Calculated properties

Within RPBE//rev-vdW-DF2, the reaction Mo(CH2CHCH2)Cp(CO)2* → Mo(CH2CHCH2)Cp(CO)* + CO* on Mo(321) (remark: the barrier may be far too high, as the path may not begin at the reactant's lowest pose) is found to have an activation barrier from the adsorbed reactant of 0.98 eV and an energy of the transition state relative to the gas-phase reactant of -1.37 eV.
CH3O* dissociation to HCHO* + H* over the hexagonal MoSi2(10-11) surface with Si termination was studied in RPBE//rev-vdW-DF2 (remark: the surface itself rearranges), where its activation barrier from the adsorbed reactant equals 1.63 eV.
Within RPBE//rev-vdW-DF2, the reaction CCHCHC(C)CCHO* → CCHCHC(C)C* + HCO* on Ru(0001) is found to have an activation barrier from the adsorbed reactant of 0.81 eV.
the reaction SiH2CH3* → SiHCH3* + H* on Si-terminated MnP-type RhSi(011) (axes b < a < c) was studied in RPBE//rev-vdW-DF2, where its activation barrier from the adsorbed reactant equals 0.18 eV.
CH2OH* → HCHO* + H* on the Si-terminated C54-TiSi2(111) surface was studied in r2SCAN+rVV10//rev-vdW-DF2 (remark: the same calculation in rev-vdW-DF2 missed its lab check), where its activation barrier from the adsorbed reactant equals 0.80 eV.
the reaction (Cp)* → CHCHCHCHCH* on Ni-terminated δ-Ni2Si(100) (axes b < a < c) was studied in RPBE//rev-vdW-DF2, where its activation barrier from the adsorbed reactant equals 1.13 eV.
Within optB88-vdW//rev-vdW-DF2, the decomposition of surface-bound CH3CH(C)NCHCNC(CH2)CH2 to surface-bound CH3CH(C)NCHCNC(CH)CH2 and hydrogen adatom on Ni(111) (remark: the same calculation in rev-vdW-DF2 missed its lab check) is found to have an activation barrier from the adsorbed reactant of 1.23 eV.
the dissociation of cyclo[CH2CH2CH2CH2CH2CH2CH2CH2]* into cyclo[CH2CH2CH2CH2CH2CH2CH2CH]* and H* on the Si-terminated PtSi(011) surface (axes b < a < c) was studied in rev-vdW-DF2 (remark: this method missed its lab check), where its activation barrier from the adsorbed reactant equals 1.19 eV and its energy of the transition state relative to the gas-phase reactant equals 0.60 eV.